First-principles data

crystal & space group & functional & density of states within about 0.4 eV of the Fermi level [states/eV per atom] \\
\hline
RuZrMo4N6 & P3m1 & PBE & 0.552 \\